Ca4GeP in P4/mmm / DFT (r2SCAN) / Ge 4s electron count per atom (filled states): 1.7 / occupied Ge 4s band centre relative to EF: -8.22 eV / Ge 4p electron count per atom (filled states): 4.5 / occupied Ge 4p band centre relative to EF: -1.82 eV / P 3p electron count per atom (filled states): 4.9 / occupied P 3p band centre relative to EF: -3.19 eV
Ca2La3Ru in Immm, #71 / DFT (r2SCAN) / elastic constant C44: 11.6 GPa / elastic constant C55: 6.6 GPa / elastic constant C66: 16.3 GPa
BaYAlTe4 in P2_1/m, #11 / r2SCAN+rVV10 shifted to the HSE06 gap / static index of refraction (electronic only): 2.71 / high-frequency dielectric constant: 7.37 / refractive index n (λ = 589 nm): 3.05 / optical birefringence (λ → ∞): 0.063 / Δn at 589 nm: 0.111 / direct-transition absorption onset at α = 1 × 10⁴ cm⁻¹: 2.36 eV
Mg2Hf2Rh3 in R-3m, #166 / DFT (r2SCAN) / σ_abs/V for a small spherical nanoparticle in water at λ = 400–700 nm: 20 μm²/μm³ / σ_abs/V for a small spherical nanoparticle in water at λ = 700–1350 nm: 6.9 μm²/μm³